Calculated properties

RPBE predicts that a Si dangling bond (backed by three O) near the interface of SiO2 on Si0.5Ge0.5(001) strained to Si (3.6 Å into the amorphous SiO2 from interface 2, total charge 0, reaction: Si-Cl + H2O → Si-OH + HCl) (remark: one path at one site in one model; the reactants have a lower arrangement; not checked against measurements) has an energy barrier from the initial state to the transition state of 0.99 eV and a reaction energy ΔE_r (E_FS − E_IS) of -0.26 eV.

ωB97M-V//ωB97X-D3(BJ) predicts that the product adduct in the gas-phase ligand-exchange reaction of Al(CH₃)₂Cl with TiCl₄ to give Al(CH₃)Cl₂ and Ti(CH₃)Cl₃ (multiplicity = 1) (remark: not checked against measurements) has an enthalpy at 298 K with respect to the infinitely separated reactants of -74.7 kJ/mol.

HSE06 on r2SCAN geometries predicts that an H atom (neighbours Zn at 1.68 Å (which has 3 O), Zn at 1.70 Å (3 O); nearest O at 2.45 and 2.54 Å) at interstitial H (charge -1; as H on metal; nearest metals Zn at 1.7 Å, Zn at 1.7 Å, Zn at 2.6 Å, Ga at 2.7 Å and Zn at 2.7 Å) in amorphous Ga-Zn oxide (Ga:Zn = 1:2) (remark: such values missed their lab check, which had only other elements; a learned potential made the glass; usually not the lowest form at this charge) has a C_Q (e²qQ/h) of ²H of -0.041 MHz and a quadrupole asymmetry parameter η of 0.71.

ωB97M-V//r2SCAN+rVV10 predicts that the ligand transfer F* + SiCl(CH3)3 → Cl* + SiF(CH3)3, which hands Cl to a top Al atom (originally bonded to 4 F and 2 O) on amorphous AlOF (1.39 nm² cell) (remark: not checked against measurements; one site of one small amorphous model; the starting site has a lower form) has a pre-reaction adsorption energy, negative for a bound state of -0.70 eV, a reaction energy at infinite separation of both reactants and products of -0.10 eV, an E(adsorbed products) − E(separated reactants) of -1.38 eV and an energy of the desorbed gaseous product relative to its adsorbed state of 1.29 eV.

optB88-vdW//rev-vdW-DF2 gives (CH₃)₃CN elimination from Mo((CH₃)₃CN)2(N(CH₃)₂)2* to Mo((CH₃)₃CN)(N(CH₃)₂)2* + (CH₃)₃CN* on Mo(321) with a NH precoverage of 9.0 per nm² (surface cell area 1.67 nm²) (remark: the same calculation in rev-vdW-DF2 missed its lab check on clean surfaces' barriers; the barrier may be far too high, as the path may not begin at the reactant's lowest pose; the layer rearranges into a higher form than its reference, and a lower one may exist; the search may have missed a lower arrangement of the layer; DFT didn't follow the whole path) an energy of the activated complex relative to the reactant in the gas phase of 0.18 eV.

LAK on r2SCAN geometries predicts that a Ga atom (bonded to 4 O; 2.86 Å from the defect) at an O vacancy holding two H (charge +2; as one H on metal and a hydroxyl; the missing O was bonded to 2 Ga and 1 Zn; nearest metals Ga at 1.8 Å, Zn at 2.2 Å, Ga at 2.9 Å, Zn at 3.1 Å and Ga at 3.2 Å) in amorphous Ga-Zn oxide (Ga:Zn = 1:1) (remark: such values missed their lab check; a learned potential made the glass) has a NQCC C_Q for Ga-71 of -25.8 MHz.

DD-PBE0 on HSE06 geometries predicts that a Mn-on-Zr substitution in m-ZrO₂ (charge -1, spin 2, about C1 symmetry, nucleus: Zr with 7 O at 2.05 to 2.28 Å, 3.13 Å from the atom with the most spin) (remark: hardly checked against measurements for such a metal; the isotropic part is numerically unsure by about 3 MHz; the isotropic part lacks core polarization) has a ⁹¹Zr Fermi contact term A_iso of -3.15 MHz.

DFT (r2SCAN) predicts that a B antisite on the N site adjacent to a B antisite on the N site in h-BN (defect charge 0, lattice constants taken from experiment) has a Bader charge of one B atom 3.9 Å from the defect center of 2.22 e.

rev-vdW-DF2 gives the reaction ZrCpCl2* → ZrCl2* + (Cp)* on Al-terminated D023-ZrAl3(110) (remark: this method missed its lab check; only an estimate, as no saddle converged) an activation energy (E_a) relative to the adsorbed reactant state of 1.65 eV.

optB86b-vdW on r2SCAN geometries gives dissolved Nb in ZrB₂ (P6/mmm, hexagonal) (element-rich limits at μ_i = μ_i(pure element) or where a vacancy formation energy reaches zero, other compounds neglected) (remark: not checked against measurements; may not be converged with the cell's size; this route is in doubt) an equilibrium E_a for interstitial diffusion from the ground-state site, Zr-rich of 13.54 eV and an equilibrium E_a for interstitial diffusion from the ground-state site, B-rich of 16.70 eV.

r2SCAN-D4/SMD//B3LYP-D4 with no outer waters gives the aqueous conversion of [TiF2(OH)2(H2O)2]⁻ (distorted octahedral, doublet) to [TiF2(OH)2(H2O)]⁻ (trigonal bipyramidal, doublet) (equation balanced using liquid H2O) (remark: not checked against measurements) a standard Gibbs free energy change at 25 °C of -0.4 kJ/mol.

PBEsol on r2SCAN geometries gives a Pt-on-Ru substitution in Ru₂Al₃ (I4/mmm, tetragonal) (element-rich limits at μ_i = μ_i(pure element) or where a vacancy formation energy reaches zero, other compounds neglected) (remark: not checked against measurements) a Pt impurity formation energy in the Ru-rich limit, referenced to bulk Pt of -0.96 eV and a Pt impurity formation energy in the Al-rich limit, referenced to bulk Pt of -2.63 eV.

LAK on r2SCAN geometries predicts that an In atom (bonded to 5 O; 3.98 Å from the defect) at an O vacancy (charge +2; the missing O was bonded to 1 In and 2 Ga; nearest metals Ga at 2.6 Å, In at 2.6 Å, Ga at 2.8 Å, Ga at 3.0 Å and Ga at 3.2 Å) in amorphous multicomponent oxide with In, Ga and Zn cations in a mole ratio of 1:4:1 (remark: such values missed their lab check, which had only other elements; a learned potential made the glass; the sign means little, as η is near 1) has a ¹¹⁵In nuclear quadrupole coupling constant (C_Q) of 66 MHz.

r2SCAN on HSE06 geometries predicts that an O interstitial defect adjacent to a Ti-on-Si substitution in 4H-SiC (4H polytype, charge +1, spin 1/2, on the quasi-cubic site of Si, about Cs symmetry, nucleus: Si with 4 C at 1.84 to 1.88 Å, 1.84 Å from the atom with the most spin, mean of 2 alike) (remark: the isotropic part lacks core polarization) has a ²⁹Si Fermi contact term of 23.0 MHz and an axial component b of the ²⁹Si hyperfine tensor (A∥ = a + 2b) of -0.74 MHz.

r2SCAN on HSE06 geometries predicts that an Ag-on-Mg substitution in MgO (charge +1, spin 1, about Oh symmetry, nucleus: O with 5 Mg at 2.11 to 2.13 Å and 1 Ag at 2.15 Å, 2.15 Å from the atom with the most spin, mean of 6 alike) has a ¹⁷O NQCC of -4.50 MHz and a Voronoi spin population of the atom of 0.188 electrons.

r2SCAN with HSE06 band edges predicts that a Sr-on-B substitution in zinc-blende BAs (remark: this method missed its lab check) has an acceptor level (0/-) above E_v of 1.00 eV and an acceptor level (0/-) below E_c of 0.83 eV.

LC-ωPBE-D3(BJ)/SMD//B3LYP-D4 predicts that Si-N bond breaking by HF₂⁻(aq) in SiCN modeled as a SiF₃-NHSi(CH₃)₃ cluster (3 extra explicit H2O, [etchant] = 1 M, associative pathway) (remark: this method missed its lab check; in ωB97M-V/SMD it lies below a neighboring minimum, so is no barrier from that side) has an activation free energy ΔG‡ from the isolated reactants to TS1 at 25 °C (H transfer with formation of the Si-F bond) of 35.9 kJ/mol.

HSE06 ΔSCF on r2SCAN+rVV10 geometries predicts that an O atom (bonded to C, and to 2 Hf of the surface) of intact adsorbed CO2 on bare, unpassivated (001) surface of the monoclinic polymorph of HfO₂ (surface coverage 0.95 nm⁻²) (remark: not checked against measurements; the surface is metastable, as it has a lower form) has an O 1s XPS chemical shift referenced to the O atom bonded to C in the free CO₂ molecule of -2.93 eV.

DFT-PBEsol predicts that an isolated W adatom on 2 ML of pseudomorphic Cu on Rh(111) (remark: a lower site may have been missed; functionals disagree on its spin; the added element's arrangement is assumed) has a closest Cu separation at the diffusion saddle point (lowest-barrier hop) of 2.37 Å, a vertical distance above the clean surface's outermost atom at the saddle of the minimum-barrier hop of 1.59 Å, a Bader charge at the transition state of the lowest-barrier hop of 0.31 e and a magnitude of the Hirshfeld atomic spin population N↑ − N↓ of the adatom at the easiest hop's saddle point of 2.61 μ_B.

optB88-vdW//rev-vdW-DF2 predicts that CH₂CH₂I on the (111) face of iridium precovered by N,N′-dimethylacetamidinate at 2.5 per nm² (1.61 nm² cell, Me-amd: N,N'-dimethylacetamidinate) (remark: the same calculation in rev-vdW-DF2 missed its lab check on clean surfaces) has a ΔE_form with CH₄, HI and H₂ gases as the energy reference of 0.66 eV.

r2SCAN molecular dynamics predicts that the recoil ejection of Br from the surface of initially bare Cu(110), then modified (added Br: 11.2 per nm²) (kick along the outward normal to the Br atom, which has 2 Br-Cu bonds to the surface and is outermost, 0.72 nm² cell at 0 K, one trajectory after a recoil of 4.446 eV) has a magnetisation integrated within the Br's atomic spheres at t = 16.46 fs of 0.00 μ_B, a magnetisation integrated within the Br's atomic spheres at t = 35.04 fs of 0.00 μ_B, a magnetisation integrated within the Br's atomic spheres at t = 56.96 fs of 0.00 μ_B, a magnetisation integrated within the Br's atomic spheres at t = 78.82 fs of 0.00 μ_B, a magnetisation integrated within the Br's atomic spheres at t = 110.67 fs of 0.30 μ_B and a magnetisation integrated within the Br's atomic spheres at t = 152.52 fs of 0.40 μ_B.

DFT (r2SCAN) predicts that a Cl interstitial defect in Ta₂AlC (P6₃/mmc, hexagonal) (1 bar Cl₂ atmosphere, in the absence of compound formation) (remark: not checked against measurements) has a log10 of the equilibrium concentration of dissolved Cl in atoms per host atom at 100 °C of -34.7, a log10 of the equilibrium concentration of dissolved Cl in atoms per host atom at 400 °C of -21.6 and a log10 of the equilibrium concentration of dissolved Cl in atoms per host atom at 800 °C of -15.4.

transition-state theory on RPBE with r2SCAN+rVV10's prefactor gives an isolated Au adatom on W(110) under 3% biaxial compressive strain (remark: not checked against measurements) a single-path hopping rate in the most favourable direction at 25 °C of 2.9e+08 s⁻¹, a single-path hopping rate in the most favourable direction at 100 °C of 1.3e+09 s⁻¹, a single-path hopping rate in the most favourable direction at 250 °C of 7.2e+09 s⁻¹ and a single-path hopping rate in the most favourable direction at 400 °C of 1.8e+10 s⁻¹.

optB88-vdW//rev-vdW-DF2 gives the reaction Ti(CH3)2Cp2* → Ti(CH3)Cp2* + CH3* on Si-terminated C54-TiSi2(111) precovered with 13.2 H per nm² (1.82 nm² cell) (remark: the same calculation in rev-vdW-DF2 missed its lab check on clean surfaces' barriers; the layer has a lower arrangement that the search missed; the surface itself rearranges; counts from the reactant's rearranged layer; the top may be too high, as its layer is in a higher form than the reactant's; the search may have missed a lower arrangement of the layer; may include a further rebuilding of the surface; only an estimate, as no saddle converged) a ΔE_TS relative to the clean surface (gas-phase reference for both) of 0.75 eV.

harmonic transition-state theory on r2SCAN+rVV10//rev-vdW-DF2 predicts that the reaction Ru(hfac)2(CO)2* → Ru(CF3C(O)CC(CF3)O)(hfac)(CO)2* + H* on Ru(0001) precovered with 0.6 hfac per nm² (1.59 nm² cell, hfac: hexafluoroacetylacetonate) (remark: the same calculation in rev-vdW-DF2 missed its lab check on clean surfaces' barriers; an adsorbed state may be short-lived; may be too fast, as any rise to the separated fragments isn't counted) has a log10 k_f(200 °C) in s⁻¹ of 5.1, a log10 k_f(300 °C) in s⁻¹ of 6.6 and a log10 k_f(400 °C) in s⁻¹ of 7.6.

r2SCAN with HSE06 band edges predicts that a Si interstitial defect in luzonite Ga₀.₇₅Al₀.₂₅As (atomically ordered alloy, growth limit most favourable to defect formation, silicon chemical potential of 0 eV measured from the element) (remark: a lower state may be missing; the guest may have taken a host atom's site; an unsure finite-size correction; not checked against measurements) has a formation energy in the +4 charge state with the Fermi level at the valence band maximum of 2.30 eV.

hybrid DFT (HSE06) gives an O interstitial adjacent to a Ga-on-In substitution in cubic In₂O₃ (charge +1, spin 1/2, on the In site with 6 O at a mean 2.19 Å, about C1 symmetry, nucleus: Ga with 6 O at 1.90 to 2.21 Å, part of the defect, 2.01 Å from the atom with the most spin) (remark: the isotropic part lacks core polarization) an isotropic hyperfine parameter a(⁶⁹Ga) of -32.9 MHz and a ⁶⁹Ga anisotropic hyperfine parameter b (A∥ = a + 2b) of -0.69 MHz.

PBEsol on HSE06 geometries gives a P-on-N substitution adjacent to a Li-on-Ga substitution in GaN (charge -1, spin 1/2, about C3v symmetry, nucleus: Ga with 4 N at 1.90 to 1.97 Å and 1 Li at 2.69 Å, 4.7 Å from the atom with the most spin, mean of 3 alike) (remark: the isotropic part lacks core polarization) an isotropic hyperfine parameter a(⁶⁹Ga) of 3.18 MHz and a ⁶⁹Ga anisotropic hyperfine parameter b (A∥ = a + 2b) of 3.97 MHz.

r2SCAN+rVV10 on rescaled rev-vdW-DF2 geometries gives Zr in place of one N atom in the top plane of the N-terminated ε-TaN(10-11) surface (Zr relaxes off the site) (remark: the same calculation in rev-vdW-DF2 missed its lab check on pure metals; reference state: metastable, as a structure with a displaced host atom lies over 1 eV lower) a segregation energy relative to the equivalent site 4.8 Å below the surface (negative if this site is favored) of -8.56 eV.

ωB97X-D3(BJ) gives the W(CH₃)₆ + GeH₄ → WH(CH₃)₅ + GeH₃CH₃ TS (ligand exchange, gas phase) (reaction path with 2S+1 = 1) an interatomic distance R(W-C) of the cleaving bond of 2.52 Å, a MBO of the breaking W–C bond of 0.43, an interatomic distance R(Ge-H) of the cleaving bond of 1.89 Å, a MBO of the breaking Ge–H bond of 0.19, a r(W–H) for the bond being formed of 1.71 Å and a Mayer bond order of the forming W-H bond of 0.68.

TASK gives interstitial C near the interface of nitrided SiO2 on the polar faces of 4H-SiC (5.6 Å into the amorphous SiO2 from interface 1, the Si face, (0001), of 4H-SiC against nitrided SiO2, bonded to 1 O + 1 Si at charge +2, bonded to 1 O + 2 Si at charge -1) (remark: one site in one model; includes a wider rearrangement of the stack; the same calculation in HSE06 missed its lab check) an effective U for charge state 0 of 3.89 eV.

DD-RSH-CAM gives a Cr-on-Al substitution in Al₇BN₈ (Cm, monoclinic) (ordered alloy, Wyckoff position 4b, coordinated by 4 N at an average distance of 1.90 Å) a nearest-neighbour Cr–N distance, charge state 0 of 1.91 Å, a Cr off-site displacement, q = 0 of 0.12 Å, a nearest-neighbour Cr–N distance, charge state -1 of 2.04 Å, a Cr off-site displacement, q = -1 of 0.14 Å, a nearest-neighbour Cr–N distance, charge state -2 of 2.06 Å and a Cr off-site displacement, q = -2 of 0.32 Å.